Calculated properties

## tetragonal YC2 (I4/mmm), +2% biaxial strain in the (001) plane
WC+SOC results
calculated band gap: 0.0 eV
measured: unstrained YC2 (CaC2 type (C11a), body-centred tetragonal, I4/mmm): band gap 0 eV (a metal, no gap)

## gold rhodium oxide AuRhO2 (P6_3/mmc)
N12 results
second-order elastic constant C13: 148.6 GPa
second-order elastic constant C33: 356.8 GPa
second-order elastic constant C44: 34.78 GPa
VRH Poisson's ratio: 0.365
longitudinal sound velocity v_l (polycrystalline): 4.817 km/s
transverse acoustic velocity v_T in polycrystalline form: 2.220 km/s

## 1T-zirconium disulphide (P-3m1)
r²SCAN+D3(BJ) results
crystal density: 3.788 g/cm3
average nearest-neighbor distance: 2.562 Å
lattice parameter along the a axis: 3.670 Å
c-axis length: 5.839 Å
average bond length from Zr to its 6 closest atoms: 2.562 Å
measured: density 3.87 g/cm³ (C6 (CdI2 type), 298 K), a = 3.661, c = 5.825 Å (CdI2 type)

## indium gallium aluminum arsenide InGaAl3As5 (Imm2)
PBEsol results
mean atomic volume: 24 Å³ per atom

## HfSnS4 (P-3m1), 2 + 2 superlattice
rVV10 results
mean atomic volume: 23 Å³ per atom

## Ir5Ni intermetallic (P4/mmm)
r2SCAN results
mean atomic volume: 14 Å³ per atom

## Sc2MoN4 (Fddd)
MACE-MPA-0+D3(BJ) (machine-learned potential) results
bulk modulus: 142 GPa

## Ga3Al2N4P (Cm)
PBEsol results
formation energy: -0.7 eV atom⁻¹

## CsVOBrCl3 (P1)
r2SCAN results
remark: doubtful
reciprocal of the direction-averaged inverse hole effective mass: 3.021 m₀

## rubidium gold iodide Rb4AuI3 (Cmmm), under an applied pressure of 4 GPa
r²SCAN+D4 results
calculated band gap: 3.8 eV

## Sc2CH2 (P-3m1), biaxially strained by -0.5% in the (0001) plane
r2SCAN results
density of states within about 0.2 eV of the Fermi energy: 0.110 states/eV per atom
E(ε) − E(0): 0.491 meV per atom
average in-plane normal stress (+ tensile, − compressive): -1.497 GPa

## hafnium aluminum nitride Hf2AlN (Immm)
LDA results
density of states within about 0.2 eV of the Fermi energy: 0.533 states/eV per atom
Fermi velocity averaged over the Fermi surface: 4.232 10⁵ m/s

## calcium magnesium selenide CaMg2Se3 (Immm)
r²SCAN+D4 results
calculated direct band gap: 2.997 eV

## CaCu2SiAs (I4mm)
HSE06 results
formation energy: -0.5 eV atom⁻¹

## tantalum zirconium vanadium nitride TaZrVN3 (P-6), constrained to the TaNbVN3 lattice
r2SCAN results
ρ(300 K): 49 uOhm cm

## Hf2WPd intermetallic (P4/mmm)
PET-OMat-S (machine-learned potential) results
second-order elastic constant C44: 60.02 GPa
VRH Poisson's ratio: 0.353
longitudinal sound velocity v_l (polycrystalline): 3.894 km/s
transverse acoustic velocity v_T in polycrystalline form: 1.855 km/s
elastic Debye temperature θ_D: 235.5 K

## Zr3ScCd4 intermetallic (I4mm)
OFR2 results
density of states within about 0.2 eV of the Fermi energy: 0.550 states/eV per atom

## Cd4Zn2S3Se3 (P3m1)
r2SCAN results
formation energy: -0.8 eV atom⁻¹

## magnesium bismuth nitride Mg2BiN (R-3m)
PBEsol results
bulk modulus: 74 GPa

## SrNiAuZn (R3m), on the lattice of SrNiCuZn
r2SCAN results
remark: without LO-TO splitting
highest Γ-point phonon frequency: 251 1/cm

## PdPt2Al3 (P4/mmm)
rev-vdW-DF2 results
formation energy: -0.9 eV atom⁻¹

## TiMo3Ru4 intermetallic (P-6m2)
PBEsol results
crystal density: 10.72 g/cm3
average nearest-neighbor distance: 2.686 Å
lattice parameter along the a axis: 2.758 Å
c-axis length: 17.41 Å
mean distance between the titanium site and the 12 closest atoms: 2.727 Å

## Hf3NbCN3 (P3m1)
PBEsol results
remark: without LO-TO splitting
highest Γ-point phonon frequency: 706 1/cm

## Cu5SbTe2 (I4/mmm), constrained to the Ni5SbTe2 lattice
rVV10 results
calculated band gap: 0.0 eV